unsupported (001) nanosheet comprising 6 cationic layers of orthorhombic Pca21-Hf₀.₅Zr₀.₅O₂, polar axis c, Hf and Zr in alternate planes, 1×2 cell, with 2 × (OH⁻ added on the positive face and H⁺ added on the negative face), doped with 1 Ce for Hf per 53 Å² cell, dopants in the outermost cation layer at the polarization's negative face by r2SCAN on r2SCAN+rVV10 geometries (remark: not checked against measurements) → solution energy (taking up fluorite CeO2 and giving off monoclinic HfO2) -0.457 eV per Ce